DFT results

LaCuHgAu (C2/m), superlattice with a 2 + 2 repeat / DFT-HSE06 / calculated band gap: 0.00 eV
ZnSnAsP (I2$_1$2$_1$2$_1$), superlattice with a 1 + 1 repeat / DFT-HSE06 / density: 5.007 g/cm³ / mean distance to the nearest neighbour: 2.454 Å / lattice constant a: 5.754 Å / lattice constant b: 5.780 Å / lattice constant c: 11.56 Å / mean distance from P to its 4 nearest neighbours: 2.468 Å